ωB97X-D3(BJ) gives gaseous SnMe3(OH) (name: hydroxotrimethyltin) a minimum Sn–C distance between central atom and ligand of 2.119 Å, a maximum centre-to-ligand Sn–C distance of 2.130 Å, a Sn–O interatomic distance of 1.982 Å, a min ∠C-Sn-C of 112 degrees, a maximum C–Sn–C valence angle of 114 degrees and a smallest C–Sn–O valence angle of 102 degrees.